DFT results

Within r2SCAN with HSE06 band edges, Ni3Mn on amorphous HfO2 (remark: a learned potential made the glass; doubtful) is found to have a p-SBH of 3.581 eV.